| Formula | Symmetry | System | Theory | Remark | Result |
|---|---|---|---|---|---|
| MgSb2O4 | P42/mbc | interstitial Sb | r2SCAN with HSE06 band edges | further charges may be stable | acceptor ionization energy (0/1-) 2.65 eV; charge-state transition level (0/1-) under the CBM 0.77 eV |
| zircon-type ZrSiO4 | - | N–Y defect pair (N(O)–Y(Zr)) | PBE0 | - | acceptor ionization energy (0/1-) 2.37 eV; charge-state transition level (1-/2-) referenced to the VBM 3.37 eV |
| wurtz-stannite Cu2ZnSiS4 | - | Tm atom occupying a Cu lattice site | HSE06 hybrid DFT | 4f levels left out | charge-state transition level (2+/0) referenced to the VBM 1.54 eV; charge-state transition level (2+/0) under the CBM 1.13 eV; charge-state transition level (0/2-) referenced to the VBM 2.53 eV; charge-state transition level (0/2-) under the CBM 0.13 eV |
| TiFeRuSi | F-43m, cubic | Al atom occupying a Si lattice site | HSE06 hybrid DFT | - | acceptor ionization energy (0/1-) 0.00 eV; charge-state transition level (0/1-) under the CBM 1.37 eV |
| magnesite (MgCO3) | R-3c | Sc on Mg's site | HSE06 hybrid DFT | - | charge-state transition level (2-/3-) referenced to the VBM 7.09 eV; charge-state transition level (2-/3-) under the CBM 0.07 eV |
| Ti3W(PO4)6 | R3, rhombohedral | Al atom occupying a Ti lattice site, on the 3a site, fractional coordinates 0, 0, 0 | r2SCAN with HSE06 band edges | further charges may be stable | acceptor ionization energy (0/1-) 1.24 eV; charge-state transition level (0/1-) under the CBM 2.70 eV |
| Na2PdO2 | Immm, orthorhombic | Pd-on-Na antisite | DD-RSH-CAM | - | charge-state transition level (1+/0) referenced to the VBM 1.35 eV; donor ionization energy (1+/0) 3.50 eV; acceptor ionization energy (0/1-) 3.39 eV; charge-state transition level (0/1-) under the CBM 1.46 eV |
| monoclinic ZrO2 | - | Mg–H defect pair (Mg(Zr)–H(i)) | r2SCAN meta-GGA | the host may rearrange around Mg_Zr–H_i(+1) | charge-state transition level (1+/1-) referenced to the VBM 0.31 eV |
| GaN | - | C–O defect pair (C(N)–O(N)) | HSE06 hybrid DFT | - | charge-state transition level (1+/0) referenced to the VBM 0.38 eV; donor ionization energy (1+/0) 2.81 eV |
| Sr2ZnPdO5 | Cmc21, orthorhombic | N atom occupying an O lattice site, on the 4a site, fractional coordinates 0, 0.27, 0.03 | DD-RSH-CAM | - | acceptor ionization energy (0/1-) 2.31 eV; charge-state transition level (0/1-) under the CBM 0.63 eV |
| α-NaSbS2 | - | Sb-on-S antisite | r2SCAN with HSE06 band edges | - | acceptor ionization energy (0/1-) 0.26 eV; charge-state transition level (0/1-) under the CBM 1.31 eV |
| Ba3Sb2S7 | C2/c | F on S's site, site 8f at 0.25 0.1 0.63 | HSE06 hybrid DFT | - | charge-state transition level (1+/1-) referenced to the VBM 1.37 eV; charge-state transition level (1+/1-) under the CBM 1.41 eV |
| monoclinic HfO2 | P21/c, monoclinic | Li in an interstitial position | HSE06 hybrid DFT | some electrons of Li_i(-1) may be the host's own | charge-state transition level (1+/1-) referenced to the VBM 5.42 eV; charge-state transition level (1+/1-) under the CBM 0.27 eV |
| BaPdTe | I41md, tetragonal | N atom occupying a Te lattice site | HSE06 hybrid DFT | - | acceptor ionization energy (0/1-) 0.61 eV; charge-state transition level (0/1-) under the CBM 0.47 eV |
| ZnAlPSe | R3m, rhombohedral | Li atom occupying a Zn lattice site | DD-RSH-CAM | further charges may be stable | acceptor ionization energy (0/1-) 0.62 eV; charge-state transition level (0/1-) under the CBM 2.60 eV |
| Bi2OS2 | P4/nmm, tetragonal | H in an interstitial position | HSE06 hybrid DFT | - | charge-state transition level (1+/0) referenced to the VBM 1.28 eV; donor ionization energy (1+/0) 0.00 eV |
| olivine Mg2GeO4 | - | F atom occupying an O lattice site, Wyckoff 8d, x = 0.16, y = 0.52, z = 0.27 | HSE06 hybrid DFT | further charges may be stable | charge-state transition level (1+/1-) referenced to the VBM 4.25 eV; charge-state transition level (1+/1-) under the CBM 1.22 eV |
| CdBeS2 | Pna21, orthorhombic | H in an interstitial position | r2SCAN with HSE06 band edges | - | charge-state transition level (1+/1-) referenced to the VBM 2.20 eV; charge-state transition level (1+/1-) under the CBM 1.40 eV |
| AgCuAl2Te4 | I-42m | interstitial H | HSE06 hybrid DFT | - | charge-state transition level (1+/1-) referenced to the VBM 0.45 eV; charge-state transition level (1+/1-) under the CBM 1.04 eV |
| SrC2O2N2 | R3c, rhombohedral | missing N atom, at (0.04, 0.13, 0.38) on the 18b Wyckoff position | HSE06 hybrid DFT | - | charge-state transition level (1+/0) referenced to the VBM 3.02 eV; donor ionization energy (1+/0) 2.36 eV; acceptor ionization energy (0/1-) 4.28 eV; charge-state transition level (0/1-) under the CBM 1.10 eV |
| spinel Er2MgSe4 | - | Li atom occupying a Mg lattice site | r2SCAN+rVV10 with HSE06 band edges | further charges may be stable; 4f levels left out | acceptor ionization energy (0/1-) 0.22 eV; charge-state transition level (0/1-) under the CBM 1.97 eV |
| Al4SiO8 | C2/m, monoclinic | Ti atom occupying an Al lattice site, Wyckoff site 4i, x = 0.24, y = 0, z = 0.64 | r2SCAN with HSE06 band edges | - | charge-state transition level (1+/0) referenced to the VBM 3.63 eV; donor ionization energy (1+/0) 3.00 eV; acceptor ionization energy (0/1-) 5.99 eV; charge-state transition level (0/1-) under the CBM 0.64 eV |
| Hf2N2S | Immm | Dy on Hf's site | r2SCAN with HSE06 band edges | 4f levels left out | acceptor ionization energy (0/1-) 0.01 eV; charge-state transition level (0/1-) under the CBM 3.19 eV |
| Ag2BeSiS4 | I-4 | P on Si's site | HSE06 hybrid DFT | further charges may be stable | charge-state transition level (1+/1-) referenced to the VBM 2.21 eV; charge-state transition level (1+/1-) under the CBM 1.17 eV; charge-state transition level (1-/3-) referenced to the VBM 3.22 eV; charge-state transition level (1-/3-) under the CBM 0.16 eV |